DFT results

Hg3SeTe2 [Cm], Cm order
functional: HSE
remark: doubtful: it includes the strain energy of another functional's geometry
E − E(Cc ordering): 1.852 meV per atom